First-principles data

Bi2AsP5S12 (Pm) / PET-MAD-S 1.6+D3(BJ) (machine-learned potential) / ΔH_f: -0.2 eV/atom